Simulation summary

[PBEsol ΔSCF on HSE06 geometries] nitrogen-containing SiO₂ on the ±(0001) surfaces of 4H-SiC, Si atom (bonded to 2 O at 1.65 to 1.69 Å, 1 N at 1.76 Å and 1 C at 1.90 Å; 1.9 Å from the defect's centre; 2.1 Å into the amorphous SiO2 from the interface at the Si face (0001) of 4H-SiC) at an O vacancy (charge +1; spin moment 1 μB; 2.0 Å into the amorphous SiO2 from the interface at the Si face (0001) of 4H-SiC) in a stack (remark: atoms' shifts narrowly missed their lab check; one small model of the interface; the mean of any spin-split line; atoms move off their sites; the carrier is trapped on other atoms nearby; the frozen core made Si's shifts 12% too large in test molecules; includes this model's interface dipole): EB(Si 2p) − ⟨EB⟩(Si 2p inside defect-free 4H-SiC) = 1.62 eV
[r2SCAN ΔSCF on HSE06 geometries] SiO2 on Si(110), Si atom (bonded to 1 O at 1.72 Å, 1 H at 1.73 Å and 3 Si at 2.32 to 2.36 Å; bonded to the added H; 1.2 Å into the Si from the interface) at interstitial H (charge -1; 2.6 Å into the Si from the interface) in a stack (remark: atoms' shifts narrowly missed their lab check; one small model of the interface; the frozen core made Si's shifts 12% too large in test molecules): Si 2p core-level shift relative to the mean binding energy inside defect-free Si = -0.23 eV